Calculated properties

| formula | space group | case | method | remark | result |
|---|---|---|---|---|---|
| Cu8Co | I4/mmm | - | PET-OMat-S (machine-learned potential) | - | elastic constant C44 82.34 GPa; Poisson's ratio (Hill average) 0.339; longitudinal speed of sound in a polycrystal 4.927 km/s; transverse speed of sound in a polycrystal 2.430 km/s; elastic Debye temperature 357.9 K |
| ScRuGa | P-62m | - | WC | - | formation energy -0.62 eV per atom |
| BaAuZn2 | R-3m | - | TM | - | volume 24.4 Å³ per atom |
| HgPbS2 | P-4m2 | at 1 GPa | rVV10 | without LO-TO splitting | highest zone-center phonon 247 cm⁻¹ |